Task: estimate the HSE06 result for a Zn_Si-Se_Si pair in c-Si (spin magnetic moments of 1 and 0 μB in charge states +1 and 0, respectively) (remark: such energies were too low in their lab check).
Answer: vertical emission energy if radiative (electron capture at charge +1) 0.97 eV and vertical photoionization energy (hole release from charge +1) 0.17 eV

Q: What does HSE06 give for a V_N-Zn_Ga pair in alpha-GaN (spin magnetic moments of 1 and 0 μB in charge states +1 and 0, respectively) (remark: one charge is never the lowest (negative U); such energies were too low in their lab check)?
A: The vertical emission energy if radiative (electron capture at charge +1) is 1.40 eV, the vertical photoionization energy (electron release from charge 0) is 3.20 eV and the vertical photoionization energy (hole release from charge +1) is 1.81 eV.